DFT results

We ran r²SCAN ΔSCF on r²SCAN+rVV10 geometries on a C atom (bonded to H and 2 C; one of 3 alike) of intact adsorbed pyridine on Mo(110) slab with a p(2×1) array of O adatoms in threefold-coordinated hollows (½ monolayer) (adsorption density 0.89 nm⁻²) (remark: its lab check passed, but had no case like this) and found that its C 1s XPS peak position on a Fermi-referenced binding-energy scale calibrated with one measured line is 284.69 eV.
We ran PBEsol ΔSCF on r²SCAN+rVV10 geometries on a C atom (bonded to 3 H and N; one of 4 alike) of intact adsorbed SiMe2(NMe2)2 on amorphous Al2O3 with 7.2 OH per nm² (coverage 0.90 per nm²) (remark: its lab check passed, but had no case like this; one small patch, and a learned potential made the glass; the surface is metastable, as it has a lower form) and found that its binding energy Eb of the carbon 1s level with respect to the vacuum level of the surface without adsorbates (calibrated to one measured line) is 291.13 eV.
We ran r²SCAN ΔSCF on r²SCAN+rVV10 geometries on a C atom (in C3H8N; bonded to 2 H, N and C) of the adsorbed product of the step Si-H* + Hf(NEtMe)4 → Si-NEtMe* + HfH(NEtMe)3 on dimerized Si(100) (2×1) with a monolayer of H, one on each dimer atom (adsorption density 0.85 nm⁻²) (remark: the product may have lower forms) and found that its binding energy Eb of the carbon 1s level with respect to the vacuum level of the surface without adsorbates (calibrated to one measured line) is 290.15 eV.
We ran r²SCAN ΔSCF on r²SCAN+rVV10 geometries on a C atom (in C7H20NSi, which has no bond to the surface; bonded to 2 H, N and C; one of 2 alike) of reacted SiMe3(NEt2) (turned into C7H20NSi (with H from the slab, with no bond to the surface)) on amorphous SiO2 with a surface OH density of 4.1 nm⁻² (adsorption density 0.69 nm⁻²) (remark: its lab check passed, but had no case like this; one small patch, and a learned potential made the glass; the surface is metastable, as it has a lower form; other products may be lower) and found that its binding energy Eb of the carbon 1s level with respect to the vacuum level of the surface without adsorbates (calibrated to one measured line) is 292.08 eV.
We ran PBEsol ΔSCF on r²SCAN+rVV10 geometries on a C atom (bonded to 2 C and O, and to Ti of the surface) of intact adsorbed hexafluoroacetylacetone (enol) on bare (100) face of TiN (adsorption density 0.86 nm⁻²) (remark: its lab check passed, but had no case like this; at best metastable, as a reacted form is lower) and found that its C 1s XPS peak position on a Fermi-referenced binding-energy scale calibrated with one measured line is 285.99 eV.
We ran RPBE ΔSCF on r²SCAN+rVV10 geometries on a C atom (bonded to 2 H, C and Al; one of 2 alike) of intact adsorbed AlEt3 on bare CoSi2(111), ending in a Si-Co-Si trilayer (coverage 0.91 per nm²) (remark: its lab check passed, but had no case like this; at best metastable, as a reacted form is lower) and found that its C 1s XPS peak position on a Fermi-referenced binding-energy scale calibrated with one measured line is 282.92 eV.
We ran PBEsol ΔSCF on r²SCAN+rVV10 geometries on a C atom (in C2H6N; bonded to 3 H and N; one of 2 alike) of reacted Ta(NMe2)5 (split into C8H24N4Ta (on Ru) and C2H6N (on Ru)) on adsorbate-free Ru (0001) facet (adsorption density 0.99 nm⁻²) (remark: its lab check passed, but had no case like this; other products may be lower) and found that its C 1s XPS peak position on a Fermi-referenced binding-energy scale calibrated with one measured line is 285.29 eV.
When a C atom (bonded to 3 H and Hf) of intact adsorbed Hf(MeCp)2Me(OMe) on hydroxylated monoclinic HfO2(-111), with 2.3 terminal OH and 2.3 bridging OH per nm² (coverage 0.76 per nm²) is calculated with r²SCAN ΔSCF on r²SCAN+rVV10 geometries (remark: its lab check passed, but had no case like this), the binding energy Eb of the carbon 1s level with respect to the vacuum level of the surface without adsorbates (calibrated to one measured line) is 287.65 eV.
We ran PBEsol ΔSCF on r²SCAN+rVV10 geometries on a C atom (in C8H12Pt; bonded to H and 2 C, and to Ru of the surface; C-C 1.46 to 1.47 Å, C-surface Ru 2.33 Å) of reacted Pt(MeCp)Me3 (split into C8H12Pt (on Al and Ru), CH3 (on Al and Ru) and H (on Ru)) on bare (110) face of RuAl (adsorption density 1.00 nm⁻²) (remark: its lab check passed, but had no case like this; other products may be lower) and found that its C 1s XPS peak position on a Fermi-referenced binding-energy scale calibrated with one measured line is 283.84 eV.
We ran HSE06 ΔSCF on r²SCAN+rVV10 geometries on a C atom (bonded to 3 H and O) of intact adsorbed MeOH on InGaZnO4 (amorphous, bare surface) (adsorption density 0.86 nm⁻²) (remark: its lab check passed, but had no case like this; one small patch, and a learned potential made the glass) and found that its binding energy Eb of the carbon 1s level with respect to the vacuum level of the surface without adsorbates (calibrated to one measured line) is 292.80 eV.
We ran r²SCAN ΔSCF on r²SCAN+rVV10 geometries on a C atom (bonded to H, 2 C and Pt; C-C 1.43 Å, C-Pt 2.33 Å; one of 2 alike) of gaseous trimethyl(methylcyclopentadienyl)platinum (Pt(MeCp)Me3) (single molecule in vacuum) (remark: its lab check passed, but lacked some of these elements) and found that its C 1s CEBE (vs. vacuum, calibrated to one measured line) is 289.97 eV, its C 1s core-level shift with respect to C bound to 4 H atoms in gaseous CH4 is -0.87 eV, its initial-state term of ΔEB(C 1s) relative to C attached to 4 H in CH4 gas is 0.98 eV and its final-state term of ΔBE(C 1s) vs. gas-phase CH4 (reference C bonded to 4 H) is -1.85 eV.
We ran RPBE ΔSCF on r²SCAN+rVV10 geometries on a C atom (bonded to H and 2 C, and to Co of the surface; one of 2 alike) of intact adsorbed pyrrole on adsorbate-free Co (0001) facet (adsorption density 1.19 nm⁻²) (remark: its lab check passed, but had no case like this) and found that its C 1s XPS peak position on a Fermi-referenced binding-energy scale calibrated with one measured line is 284.44 eV.